{"formula": "hessite (Ag2Te)", "xc": "r²SCAN+rVV10", "density ρ [g/cm^3]": 7.96, "E_coh per atom [eV/atom]": 3.02, "experiment": "density = 8.35 g/cm³, cohesive energy = 2.82 eV per atom (heats of formation)"}
{"formula": "half-Heusler ZrCoSb", "xc": "PBE", "density ρ [g/cm^3]": 7.97, "E_coh per atom [eV/atom]": 5.39}
{"formula": "LiCaCuF6", "sg": "No. 163", "xc": "r2SCAN", "density ρ [g/cm^3]": 3.47, "E_coh per atom [eV/atom]": 4.32}
{"formula": "CsZnAlF6", "sg": "No. 74", "xc": "PBE", "density ρ [g/cm^3]": 4.12, "ΔE vs. competing phases [meV per atom]": -36, "E_coh per atom [eV/atom]": 4.38}
{"formula": "Cr3F8", "sg": "No. 12", "xc": "r²SCAN+U", "density ρ [g/cm^3]": 3.25, "ΔE vs. competing phases [meV per atom]": 28}
{"formula": "BeWO4", "sg": "No. 152", "xc": "r2SCAN", "density ρ [g/cm^3]": 4.88, "ΔE vs. competing phases [meV per atom]": 41, "E_coh per atom [eV/atom]": 6.35}
{"formula": "UReC2", "sg": "No. 62", "xc": "r2SCAN", "density ρ [g/cm^3]": 15.09, "ΔE vs. competing phases [meV per atom]": -4, "E_coh per atom [eV/atom]": 7.32, "total DOS at the Fermi energy [per eV per atom]": 0.48}
{"formula": "BiSn2S2Br3", "sg": "No. 36", "xc": "r²SCAN+rVV10", "density ρ [g/cm^3]": 5.45, "E_coh per atom [eV/atom]": 3.18}
{"formula": "BiGaO3", "sg": "No. 161", "xc": "r2SCAN", "density ρ [g/cm^3]": 8.95, "ΔE vs. competing phases [meV per atom]": 51, "E_coh per atom [eV/atom]": 4.38}
{"formula": "Rb2Na4O3", "sg": "No. 164", "xc": "r²SCAN+rVV10", "density ρ [g/cm^3]": 3.17, "ΔE vs. competing phases [meV per atom]": 44, "E_coh per atom [eV/atom]": 2.90}
{"formula": "joséite-B (Bi4Te2S)", "xc": "r²SCAN+D4", "density ρ [g/cm^3]": 8.06, "ΔE vs. competing phases [meV per atom]": 7, "total DOS at the Fermi energy [per eV per atom]": 0.02, "experiment": "density = 8.44 g/cm³ (joséite-B)"}
{"formula": "Pu(OH)3", "sg": "No. 173", "xc": "r²SCAN+rVV10", "density ρ [g/cm^3]": 7.47, "ΔE vs. competing phases [meV per atom]": 61, "E_coh per atom [eV/atom]": 4.70}